Simulation summary

When the tetragonal CNi6Zn2(001) surface (space group P4/mmm) is calculated with r²SCAN, the surface energy γ is 1.80 J/m2. We ran r²SCAN on the monoclinic Al3O7P(100) surface (space group C2) and found that its surface energy γ is 0.96 J/m2. When the monoclinic AlLi7Nb2O10(151) surface (space group P2/c) is calculated with r²SCAN, the surface energy γ is 1.04 J/m2. When the TiP-type zirconium monoarsenide(10-11) surface is calculated with r²SCAN, the surface energy γ is 1.34 J/m2. We ran r²SCAN+rVV10 on the (102) facet of orthorhombic Rb2MoS4 (dirubidium tetrathiomolybdate) (space group Pnma) and found that its surface energy γ is 0.26 J/m2. We ran r²SCAN on the monoclinic LiNaS3Te(011) surface (space group P21/c) and found that its surface energy γ is 0.20 J/m2. We ran r²SCAN on the tetragonal Al4CuTi5(211) surface (space group P4/m) and found that its surface energy γ is 1.82 J/m2. When the (103) surface of LaCuOTe (space group P4/nmm) is calculated with r²SCAN, the surface energy γ is 0.65 J/m2. When the (110) facet of auricupride (AuCu3) is calculated with r²SCAN, the surface energy γ is 1.54 J/m2. We ran r²SCAN on the monoclinic Co3IrP2Si2(210) surface (space group P21) (spin-unpolarized) and found that its surface energy γ is 1.82 J/m2. When the orthorhombic BCoZn(150) surface (space group Cmcm) is calculated with r²SCAN, the surface energy γ is 1.46 J/m2. We ran r²SCAN+rVV10 on the (101) surface of Li5SbTe (space group P4/mmm) (remark: may be polar) and found that its surface energy γ is 0.55 J/m2. We ran r²SCAN+rVV10 on the (11-1) surface of ZnGa2Cl4 (space group P21/c) (remark: perhaps lowered by a distortion) and found that its surface energy γ is 0.18 J/m2. When the (021) surface of YPdIn2 (space group Cmcm) is calculated with r²SCAN, the surface energy γ is 1.10 J/m2. We ran r²SCAN on the (0001) surface of KHf2TiN4 (space group R3m) and found that its surface energy γ is 0.57 J/m2. When the (112) surface of Li3Sn7Te10 (space group P4/mmm) is calculated with r²SCAN, the surface energy γ is 0.20 J/m2. We ran GGA-PBEsol on the trigonal Fe3Ga28N32Zn(11-20) surface (space group P3m1) and found that its surface energy γ is 1.75 J/m2. When the orthorhombic Co2CuInSn2Ta2Ti(130) surface (space group Imm2) (spin-unpolarized) is calculated with r²SCAN, the surface energy γ is 2.12 J/m2. When the (211) surface of PaCoSi (space group Pnma) (no spin) is calculated with r²SCAN, the surface energy γ is 1.49 J/m2. We ran r²SCAN on the orthorhombic Ca2HfO4(110) surface (space group Pmc21) and found that its surface energy γ is 1.19 J/m2. When the hexagonal IrRe3(10-13) surface (space group P63/mmc) is calculated with r²SCAN, the surface energy γ is 3.49 J/m2. We ran r²SCAN on the rhombohedral Co3MnNbSi(21-31) surface (space group R3m) and found that its surface energy γ is 2.58 J/m2. When the (113) surface of Ca2NiSi3 (space group Fddd) (no spin) is calculated with GGA-PBEsol, the surface energy γ is 1.19 J/m2. When the (112) surface of Cu2NiSi (space group P4/nmm) (no spin) is calculated with r²SCAN, the surface energy γ is 1.32 J/m2. When the orthorhombic Pt2Ta(013) surface (space group Pnma) is calculated with r²SCAN, the surface energy γ is 2.37 J/m2. We ran r²SCAN on the tetragonal FeTcTi2(311) surface (space group P4/mmm) and found that its surface energy γ is 2.71 J/m2. When the tetragonal Ba2H4Pt(103) surface (space group I4/mmm) is calculated with r²SCAN+rVV10, the surface energy γ is 0.56 J/m2. When the triclinic Cd3SnTe5(101) surface (space group P1) is calculated with r²SCAN+rVV10 (remark: may be polar), the surface energy γ is 0.48 J/m2. We ran r²SCAN on the (10-1) surface of RaCu2ThS4 (space group P21) (remark: perhaps lowered by a distortion) and found that its surface energy γ is 0.47 J/m2. We ran r²SCAN on the tetragonal CuV(102) surface (space group P4/nmm) and found that its surface energy γ is 2.18 J/m2. When the trigonal CMg6Zr2(0001) surface (space group P-3m1) is calculated with r²SCAN, the surface energy γ is 0.70 J/m2. We ran r²SCAN on the (100) surface of ThSiS4 (space group I-42d) and found that its surface energy γ is 0.31 J/m2.